PBE0@PBE gives hexagonal BaInBO₃F₂ (P6̄2c, hexagonal) a theoretical largest gap near E_F of 6.296 eV and a theoretical energy of the lowest unoccupied state relative to the highest occupied state of 6.296 eV.

RPBE gives the (111) surface of Ru (Fm-3m) (10.9 Å film) (remark: doubtful: it includes the strain energy of another functional's geometry) a surface energy γ of 2.2 J m⁻².

HSE06@PBE gives a rhombohedral yttria(0001) slab (R3̄c, rhombohedral) (5.1-Å-thick slab) a theoretical energy band gap of 3.5 eV. In the lab, bulk Y2O3 (cubic, Ia-3) shows a band gap of 5.6 eV.

MACE-MPA-0 (machine-learned potential) predicts that monoclinic SnGe₂O₆ (C2/c, monoclinic) has a volume of 14 Å^3/atom.

HSE06@PBE gives a monoclinic BiAlO₃(0 0 1) slab (C2/m, monoclinic) (13.5-Å-thick slab) a theoretical energy band gap of 2.8 eV.

LDA predicts that a monoclinic Ti₅VN₆(1 0 0) slab (C2/m, monoclinic) (12.6-Å-thick slab) has an electron work function of 3.3 eV.

r2SCAN predicts that the (001) surface of PtSn4 (Ccce) (9.8 Å film) (remark: doubtful: it includes the strain energy of another functional's geometry) has a surface energy γ of 0.7 J m⁻².

PBEsol predicts that the (100) surface of Ga2AlNAs2 (Imm2) (5.6 Å film) has a surface energy γ of 0.8 J m⁻².

PBE gives an orthorhombic Hf₂CSi(1 0 0) slab (Pmn2₁, orthorhombic) (9.6-Å-thick slab) a density of electronic states g(E) within roughly 0.2 eV on either side of the Fermi level of 0.376 states/eV per atom.

PET-OMat-S (machine-learned potential) gives a rhombohedral ordered Ga₀.₄Al₀.₆As₀.₆Sb₀.₄(112̄0) slab (R3m, rhombohedral) (8.3-Å-thick slab) a surface energy γ of 0.5 J m⁻².

PET-MAD-S 1.6 (machine-learned potential) predicts that monoclinic InGa₂Al₃P₅N (Cm, monoclinic) has an enthalpy of formation of -0.5 eV/atom.

optB88-vdW gives rhombohedral PtTe (R3̄m, rhombohedral) a density of electronic states g(E) within roughly 0.4 eV on either side of the Fermi level of 0.471 states/eV per atom.